Simulation summary

| Formula | System | Theory | Remark | avg. energy of the Os d level in the CB (vs. VBM) [eV] | Offset from the valence band maximum to the low-energy edge of the osmium d resonance in the conduction band [eV] | E_max(Os d level in CB) − E_v [eV] | Fractional occupation of the Os d level in the conduction band [%] | Os contribution to the Os d-derived level in the conduction band [%] |
|---|---|---|---|---|---|---|---|---|
| WS2 (2H polytype, P63/mmc) containing 7.7×10²⁰ Os atoms per cm³ on 4.17% of its W lattice sites | bulk layered crystal, periodic array of neutral dopants, at the undoped r2SCAN+rVV10 lattice, site symmetry mm2, no spin-orbit coupling | TASK on r2SCAN+rVV10 geometries | not checked against measurements | 1.62 | 1.32 | 1.78 | 0.0 | 35 |